Simulation summary

At the DFT (PBEsol) level, AlVO4 (aluminium orthovanadate) in F-43m, cubic shows a volume per atom of 21 Å³ per atom.

At the BLYP level, Pd1 Ta1 in P4/nmm, tetragonal (+1.6% uniaxial deformation along [100]) shows a theoretical electronic band gap of 0.0 eV.

According to r2SCAN meta-GGA, Mn3Ge in I4/mmm (+1% biaxial strain in the (100) plane) (remark: not the ground state) has a volume per atom of 13 Å³ per atom.

At the DFT (PBEsol) level, Be1 Cd2 S1 Se2 in P3m1, trigonal shows a c13 of 43.37 GPa, a c33 of 123.8 GPa, a c44 of 16.13 GPa, a Hill-averaged Poisson ratio of 0.352, a polycrystalline P-wave velocity of 4.107 km/s and a transverse sound velocity vt of the polycrystalline aggregate of 1.964 km/s.